First-principles data

We ran r2SCAN on SrMnOSe (P21/m) and found that its magnitude of the Mn quadrupole coupling constant is 63.2 MHz, its maximum manganese nuclear quadrupole resonance (NQR) frequency is 18.9 MHz, its principal EFG component Vzz at the O site is 2.26 ×10²¹ V/m², its O quadrupolar asymmetry parameter ηQ is 0.07, its magnitude of the O quadrupole coupling constant is 1.40 MHz and its maximum oxygen nuclear quadrupole resonance (NQR) frequency is 0.420 MHz. We ran HSE06 on ordered Hf₀.₇₅Ti₀.₂₅Fe₂ (R3m) and found that its computed E_gap is 0.00 eV. We ran r2SCAN on Y₂Mn₃Ge₄ (Cmce) and found that its average atomic basin volume of yttrium from Bader analysis is 15.7 Å³, its average atomic basin volume of manganese from Bader analysis is 13.8 Å³ and its average atomic basin volume of germanium from Bader analysis is 23.1 Å³. We ran r2SCAN on ScGa₃Al₂ (Cmmm) and found that its second-order elastic constant C44 is 35.9 GPa, its second-order elastic constant C55 is 39.7 GPa and its second-order elastic constant C66 is 41.5 GPa. When SrLaPd₂Ge₄ (Amm2) is calculated with r2SCAN, the hyperbolic bandwidth is 0.00 eV and the ⟨ε2^inter⟩ (800–2500 nm) is 25. We ran r2SCAN on Mg₄IrBi (C2/c) and found that its principal EFG component Vzz at the Bi site is 5.34 ×10²¹ V/m², its Bi quadrupolar asymmetry parameter ηQ is 0.41, its magnitude of the Bi quadrupole coupling constant is 54.4 MHz and its maximum bismuth nuclear quadrupole resonance (NQR) frequency is 8.95 MHz. When La3Ag2Ga3 (Cmcm) is calculated with r2SCAN, the avg. Bader charge (La) is 1.39 e, the avg. Bader charge (Ag) is -0.85 e and the avg. Bader charge (Ga) is -0.82 e. We ran r²SCAN shifted to the HSE06 gap on AgGa(SeO₄)₂ (P-3) and found that its long-wavelength refractive index is 1.82, its optical dielectric constant is 3.30, its index of refraction at 589 nm is 1.84, its long-wavelength birefringence is 0.001, its Δn(589 nm) is 0.000 and its Abbe number (νd) is 46.